1. double perovskite Ba₂NiO₆W: DFT-PBE E_f -2.30 eV/atom